First-principles data

- amorphous Si3N4 with 4.3 NH2 and 4.3 NH per nm², H2O adsorbed on a full inhibitor layer of trichloro(propyl)silane (bound by Si(nPr)Cl3 + H* → SiC3H7Cl2* + HCl; 2.6 per nm²), 1.16 nm² cell: transition-state theory on r²SCAN+rVV10 (remark: this method missed its lab check on layers' densities and losses; one patch of a glass that a learned potential made; the slab has a lower form) Ea(molecular desorption, 250 °C) in the Arrhenius rate law 0.27 eV, log10 of the desorption prefactor of the molecularly adsorbed species in s⁻¹ at 250 °C 15.0, decadic logarithm of the molecular desorption rate constant in s⁻¹ at 150 °C 11.8, decadic logarithm of the molecular desorption rate constant in s⁻¹ at 250 °C 12.4, decadic logarithm of the molecular desorption rate constant in s⁻¹ at 350 °C 12.8, decadic logarithm of the molecular desorption rate constant in s⁻¹ at 450 °C 13.1
- clean ruthenium (0001) surface, (1-ethyl-1,4-cyclohexadiene)(ethylbenzene)ruthenium adsorbed, supercell area of 1.01 nm²: transition-state theory on rev-vdW-DF2//r²SCAN+rVV10 (remark: this method missed its lab check on desorption; crowded by its periodic images; the adsorbed molecule has a nearly broken bond) Ea(molecular desorption, 250 °C) in the Arrhenius rate law 2.93 eV, decadic logarithm of the molecular desorption rate constant in s⁻¹ at 150 °C -16.3, decadic logarithm of the molecular desorption rate constant in s⁻¹ at 250 °C -9.6, decadic logarithm of the molecular desorption rate constant in s⁻¹ at 350 °C -5.1, decadic logarithm of the molecular desorption rate constant in s⁻¹ at 450 °C -1.9
- a-SiO2 with a surface OH coverage of 4.1 per nm², MoO2Cl2 adsorbed on a full inhibitor layer of bis(dimethylamino)dimethylsilane (bound by SiMe2(NMe2)2 + H* → SiC4H12N* + C2H7N; 2.1 per nm²), supercell area of 1.45 nm²: transition-state theory on optB88-vdW//r²SCAN+rVV10 (remark: not checked against measurements; one patch of a glass that a learned potential made; the slab has a lower form; with estimated vibrations) Ea(molecular desorption, 400 °C) in the Arrhenius rate law 0.83 eV, decadic logarithm of the molecular desorption rate constant in s⁻¹ at 250 °C 9.5, decadic logarithm of the molecular desorption rate constant in s⁻¹ at 400 °C 11.3, decadic logarithm of the molecular desorption rate constant in s⁻¹ at 550 °C 12.4
- clean molybdenum (110) surface, MoCl5 adsorbed on a full inhibitor layer of hexanethiol (bound by HexSH → C6H13* + S* + ½ H2; 2.6 per nm²), less one molecule per cell,, supercell area of 1.54 nm²: transition-state theory on r²SCAN+rVV10 (remark: not checked against measurements; with estimated vibrations) Ea(molecular desorption, 400 °C) in the Arrhenius rate law 6.17 eV, log10 of the desorption prefactor of the molecularly adsorbed species in s⁻¹ at 400 °C 18.1, decadic logarithm of the molecular desorption rate constant in s⁻¹ at 250 °C -41.5, decadic logarithm of the molecular desorption rate constant in s⁻¹ at 400 °C -28.2, decadic logarithm of the molecular desorption rate constant in s⁻¹ at 550 °C -19.8
- bare Cu(111), HfCl4 adsorbed on a full inhibitor layer of 1,3-dimethylimidazol-2-ylidene (bound by IMe → C5H7N2* + ½ H2; 3.4 per nm²), less one molecule per cell,, 1.48 nm² cell: transition-state theory on rev-vdW-DF2//r²SCAN+rVV10 (remark: not checked against measurements; with estimated vibrations) Ea(molecular desorption, 250 °C) in the Arrhenius rate law 0.68 eV, decadic logarithm of the molecular desorption rate constant in s⁻¹ at 150 °C 8.7, decadic logarithm of the molecular desorption rate constant in s⁻¹ at 250 °C 10.3, decadic logarithm of the molecular desorption rate constant in s⁻¹ at 350 °C 11.3
- amorphous Al2O3 with 7.2 OH per nm², iodoethane adsorbed, 1.11 nm² cell: transition-state theory on r²SCAN+rVV10 (remark: not checked against measurements; one patch of a glass that a learned potential made; the slab has a lower form) Ea(molecular desorption, 250 °C) in the Arrhenius rate law 0.55 eV, log10 of the desorption prefactor of the molecularly adsorbed species in s⁻¹ at 250 °C 16.4, decadic logarithm of the molecular desorption rate constant in s⁻¹ at 150 °C 9.9, decadic logarithm of the molecular desorption rate constant in s⁻¹ at 250 °C 11.2, decadic logarithm of the molecular desorption rate constant in s⁻¹ at 350 °C 12.0, decadic logarithm of the molecular desorption rate constant in s⁻¹ at 450 °C 12.6
- clean tungsten (110) surface, MoOF4 adsorbed on a full inhibitor layer of (dimethylamino)trimethylsilane (bound by SiMe3(NMe2) → SiC5H14N* + ½ H2; 2.0 per nm²), less one molecule per cell,, supercell area of 1.48 nm²: transition-state theory on rev-vdW-DF2//r²SCAN+rVV10 (remark: not checked against measurements; with estimated vibrations) Ea(molecular desorption, 400 °C) in the Arrhenius rate law 4.04 eV, decadic logarithm of the molecular desorption rate constant in s⁻¹ at 250 °C -20.4, decadic logarithm of the molecular desorption rate constant in s⁻¹ at 400 °C -11.7, decadic logarithm of the molecular desorption rate constant in s⁻¹ at 550 °C -6.2